First-principles data

Compound	Space group	System	Method	Remark	Surface energy [J/m²]
Fe3Ge	Pm-3m	(111) surface, 8.4 Å film	DFT (r2SCAN)	doubtful: it includes the strain energy of another functional's geometry	1.7
indium bismuthide (InBi)	P6_3/mmc, no. 194	(11-20) slab, 4.3 Å film	DFT (LDA)	doubtful: it includes the strain energy of another functional's geometry	0.4
ScInAlN3 (11-20)	P3m1, no. 156	4.7 Å film	PET-MAD-S 1.6 (machine-learned potential)	-	2.6
Ru2GeSi (001)	P2_1, no. 4	9.7 Å film	DFT-PBEsol	doubtful: it includes the strain energy of another functional's geometry	2.4